Computed values

cubic perovskite O3PbTi was studied in GGA-PBEsol (remark: doubtful), where its CBM effective mass equals 0.68 mₑ.